DFT results

HSE06 ΔSCF on r2SCAN+rVV10 geometries predicts that a Hf atom (bonded to 4 N, and to 2 O of the surface) of intact adsorbed Hf(NMe2)4 on hydroxylated m-HfO2(-111) with terminal and bridging OH coverages of 2.3 and 2.3 nm⁻² (coverage 0.76 per nm²) (remark: not checked against measurements; at best metastable, as a reacted form is lower; less sure for a transition metal in a compound) has a ΔBE(Hf 4f7/2) vs. Hf bound to 4 N in Hf(NMe2)4(g) of 0.76 eV.